First-principles data

1. ordered AlTa0.5Nb0.5O4 (space group Cm), neutral vacant O site (site 2 of 8), 36-atom supercell: DFT-LDA computed maximum gap around the Fermi energy 2.363 eV, computed E_LUMO − E_HOMO 1.259 eV
2. ScZnRhO4 (space group Imma): DD-RSH-CAM computed maximum gap around the Fermi energy 4.062 eV, computed E_LUMO − E_HOMO 4.062 eV
3. haydeeite (MgH6Cu3O6Cl2), neutral antisite Mg on the Cu sublattice, 36-atom supercell: N12 computed maximum gap around the Fermi energy 2.326 eV, computed E_LUMO − E_HOMO 0.250 eV
4. Hf2SnSSe5 (space group P3m1): r2SCAN+rVV10 computed maximum gap around the Fermi energy 0.720 eV, computed E_LUMO − E_HOMO 0.720 eV